When the gas-phase dissociative ionization e⁻ + P(OMe)3 → P(OMe)2⁺ + OCH3 + 2 e⁻ is calculated with ωB97M-V//ωB97X-D3(BJ) (remark: not checked against measurements), the thermochemical threshold at 0 K is 10.30 eV.

We ran PBE0-D3(BJ)//ωB97X-D3(BJ) on the gas-phase ion-pair formation e⁻ + MnCl(CO)4 → MnCl(CO)3⁻ + CO⁺ + e⁻ (remark: not checked against measurements; the double hybrid and the other functionals disagree) and found that its thermochemical threshold at 0 K is 12.87 eV.